Q: What does PBE give for Zr6GaSn in No. 187 (-2% biaxial strain in the (0001) plane)?
A: The strain energy per atom is 12.44 meV/atom and the average in-plane stress (σ_xx + σ_yy)/2 (tensile > 0) is -4.481 GPa.

Task: estimate the PET-OMAD-S (machine-learned potential) result for K2NiF4-type Ba2ZrS4 (-1% biaxial strain in the (001) plane).
Answer: strain energy per atom 2.319 meV/atom and average in-plane stress (σ_xx + σ_yy)/2 (tensile > 0) -1.406 GPa

Q: What does LDA give for bismuth selenobromide (BiSeBr) in No. 62 (-0.8% uniaxial strain along [100])?
A: The strain energy per atom is 0.075 meV/atom and the axial stress under uniaxial loading (tensile positive) is -0.109 GPa.

Task: estimate the PET-OMat-S (machine-learned potential) result for Pb6S3Se2Te in No. 10 (-3% uniaxial strain along [100]).
Answer: strain energy per atom 3.599 meV/atom and axial stress under uniaxial loading (tensile positive) -1.274 GPa

Task: estimate the MACE-MPA-0+D3(BJ) (machine-learned potential) result for InAlAsSb in No. 25 (+1.2% uniaxial strain along [001]).
Answer: strain energy per atom 0.486 meV/atom and axial stress under uniaxial loading (tensile positive) 0.466 GPa

Q: What does PBE give for InAlP2 in P-4m2 (+0.5% uniaxial strain along [110])?
A: The strain energy per atom is 0.103 meV/atom and the axial stress under uniaxial loading (tensile positive) is 0.354 GPa.

Q: What does PBE give for ordered Sn0.125Si0.875C in No. 156 (+4.5% shear strain between [0001] and [1-100])?
A: The strain energy per atom is 9.558 meV/atom and the τ is 6.073 GPa.

Q: What does PBE give for KLiNb2O6 in R3m (+1.6% biaxial strain in the (0001) plane)?
A: The strain energy per atom is 3.225 meV/atom and the average in-plane stress (σ_xx + σ_yy)/2 (tensile > 0) is 1.835 GPa.

Task: estimate the PET-OMAD-S+D3(BJ) (machine-learned potential) result for ordered Ga0.25Al0.75N in No. 156 (-0.8% uniaxial strain along [0001]).
Answer: strain energy per atom 0.692 meV/atom and axial stress under uniaxial loading (tensile positive) -2.580 GPa

Q: What does PET-OMAD-S (machine-learned potential) give for ordered Ge0.5Si0.5O2 in No. 14 (+0.75% uniaxial strain along [001])?
A: The strain energy per atom is 0.479 meV/atom and the axial stress under uniaxial loading (tensile positive) is 2.380 GPa.

Q: What does PET-MAD-S 1.6+D3(BJ) (machine-learned potential) give for Mo2S3Se in P3m1 (-2% uniaxial strain along [0001])?
A: The strain energy per atom is 1.377 meV/atom and the axial stress under uniaxial loading (tensile positive) is -1.229 GPa.

Task: estimate the MACE-MPA-0 (machine-learned potential) result for Sc2MnS4Cl2 in No. 139 (+0.75% shear strain between [110] and [001]).
Answer: strain energy per atom -2.167 meV/atom and τ 0.125 GPa

Task: estimate the Stillinger-Weber (force field) result for Cd2Zn2Se3Te in No. 8 (-4.5% biaxial strain in the (001) plane, other dimensions held).
Answer: strain energy per atom 52.30 meV/atom and average in-plane stress (σ_xx + σ_yy)/2 (tensile > 0) -7.636 GPa

Q: What does MACE-MPA-0 (machine-learned potential) give for FeRuCo3Ni3 in No. 115 (+2% uniaxial strain along [100])?
A: The strain energy per atom is 2.498 meV/atom and the axial stress under uniaxial loading (tensile positive) is 3.598 GPa.

Q: What does PET-OMat-S (machine-learned potential) give for ordered Hf0.5Ti0.5Si2 in No. 38 (+0.75% uniaxial strain along [100])?
A: The strain energy per atom is 0.563 meV/atom and the axial stress under uniaxial loading (tensile positive) is 1.556 GPa.

Q: What does PET-OMat-S+D3(BJ) (machine-learned potential) give for RbCaBr2I in No. 51 (+2.4% uniaxial strain along [001], other dimensions held)?
A: The strain energy per atom is 2.329 meV/atom and the axial stress under uniaxial loading (tensile positive) is 0.775 GPa.

Q: What does PBE give for CaB2SnO6 in R-3 (-0.5% biaxial strain in the (10-10) plane)?
A: The strain energy per atom is 0.492 meV/atom and the average in-plane stress (σ_xx + σ_yy)/2 (tensile > 0) is -1.047 GPa.

Q: What does GFN1-xTB (tight binding) give for GeSi2N4 in No. 11 (+1.6% biaxial strain in the (001) plane)?
A: The strain energy per atom is 5.565 meV/atom and the average in-plane stress (σ_xx + σ_yy)/2 (tensile > 0) is 4.677 GPa.

Q: What does EAM (force field) give for Ag2Cu2Al in No. 160 (+1.2% uniaxial strain along [0001])?
A: The strain energy per atom is 0.740 meV/atom and the axial stress under uniaxial loading (tensile positive) is 1.290 GPa.

Q: What does PET-OMAD-S (machine-learned potential) give for 8H-ZnS in P63mc (-1% biaxial strain in the (0001) plane)?
A: The strain energy per atom is 1.882 meV/atom and the average in-plane stress (σ_xx + σ_yy)/2 (tensile > 0) is -1.597 GPa.

Task: estimate the PET-OMAD-S (machine-learned potential) result for YCu4Al8 in No. 139 (+3% uniaxial strain along [110]).
Answer: strain energy per atom 5.377 meV/atom and axial stress under uniaxial loading (tensile positive) 3.690 GPa

Q: What does MACE-MPA-0 (machine-learned potential) give for Sr2HfTiO6 in No. 123 (+3% biaxial strain in the (001) plane, other dimensions held)?
A: The strain energy per atom is 27.73 meV/atom and the average in-plane stress (σ_xx + σ_yy)/2 (tensile > 0) is 10.37 GPa.

Q: What does PBE give for InAlPSb in No. 25 (+0.75% biaxial strain in the (010) plane)?
A: The strain energy per atom is 0.875 meV/atom and the average in-plane stress (σ_xx + σ_yy)/2 (tensile > 0) is 0.820 GPa.

Q: What does GFN1-xTB (tight binding) give for ordered In0.75Ga0.25N in No. 6 (+1% biaxial strain in the (001) plane)?
A: The strain energy per atom is 1.411 meV/atom and the average in-plane stress (σ_xx + σ_yy)/2 (tensile > 0) is 1.382 GPa.

Task: estimate the SevenNet-l3i5+D3(BJ) (machine-learned potential) result for Ba3HfTi2O9 in No. 38 (+1.2% uniaxial strain along [001]).
Answer: strain energy per atom 1.073 meV/atom and axial stress under uniaxial loading (tensile positive) 2.063 GPa

Task: estimate the MACE-MPA-0 (machine-learned potential) result for zinc telluride (ZnTe) (-4.5% uniaxial strain along [110], other dimensions held).
Answer: strain energy per atom 15.92 meV/atom and axial stress under uniaxial loading (tensile positive) -3.889 GPa

Q: What does PBEsol give for In4PAs2Sb in No. 6 (+0.75% biaxial strain in the (001) plane)?
A: The strain energy per atom is 1.024 meV/atom and the average in-plane stress (σ_xx + σ_yy)/2 (tensile > 0) is 0.770 GPa.

Task: estimate the PET-OMat-S (machine-learned potential) result for YBaCuFeO5 in No. 99 (-1.5% biaxial strain in the (001) plane).
Answer: strain energy per atom 5.544 meV/atom and average in-plane stress (σ_xx + σ_yy)/2 (tensile > 0) -4.563 GPa

Q: What does PET-OMat-S (machine-learned potential) give for NbSiC2 in No. 156 (+2.4% biaxial strain in the (11-20) plane)?
A: The strain energy per atom is 17.13 meV/atom and the average in-plane stress (σ_xx + σ_yy)/2 (tensile > 0) is 9.101 GPa.

Task: estimate the MACE-MPA-0 (machine-learned potential) result for CrNbN2 in No. 123 (-0.8% uniaxial strain along [001]).
Answer: strain energy per atom 0.839 meV/atom and axial stress under uniaxial loading (tensile positive) -3.406 GPa

Q: What does PBEsol give for RuCuAl2 in No. 38 (-3% biaxial strain in the (001) plane, other dimensions held) (remark: doubtful)?
A: The strain energy per atom is 30.88 meV/atom.

Q: What does GFN1-xTB (tight binding) give for GeSi2 in No. 12 (+2.4% uniaxial strain along [100])?
A: The strain energy per atom is 4.918 meV/atom and the axial stress under uniaxial loading (tensile positive) is 2.859 GPa.